With PBEsol, we obtain for disorder due to antisite defects in nickel monosilicide (Pnma) (LRO parameter 0.50, ordered = 1, random = 0) (remark: the lattice partly rebuilt itself on relaxing; a cell changed shape, which a film might not allow) a root mean square deviation (RMSD) of atomic positions from the lattice sites of 0.94 Å and a largest principal strain against the perfect crystal at equal volume (in any cell, uncertain by up to 2 points) of 15.7 %.
Calculations on the gas-phase reaction Ni(acac)2 → Ni(acac) + acac (acac: acetylacetonate) with ωB97M(2)//PBE0-D3(BJ) (remark: not checked against measurements; a ground state's spin is unsure) yield an enthalpy of reaction at 298 K of 373.8 kJ/mol.
With rev-vdW-DF2, we obtain for the step in which adsorbed C2H5 and adsorbed O react to give adsorbed CH3CH and adsorbed OH on Mo(321) (remark: not checked against measurements) a reaction energy for separately adsorbed reactants and products of 0.72 eV.
Calculations on the reaction Cl* + Si2H6 → H* + SiH2(SiH3)Cl on chlorine-passivated Si0.5Ge0.5(100)-(2×1) surface with a single Cl on every dimer atom (1.22 nm² periodic slab, gas held at 10 Pa) with transition-state theory on r2SCAN+rVV10 (remark: this method missed its lab check on sticking probabilities; a lower path may exist; a lower, reacted state exists; one random arrangement of the alloy) yield a base-10 logarithm of the per-site net rate in s⁻¹ at 150 °C, assuming no competing reactions of -14.3, a base-10 logarithm of the per-site net rate in s⁻¹ at 250 °C, assuming no competing reactions of -11.5, a base-10 logarithm of the per-site net rate in s⁻¹ at 350 °C, assuming no competing reactions of -9.5 and a base-10 logarithm of the per-site net rate in s⁻¹ at 450 °C, assuming no competing reactions of -8.1.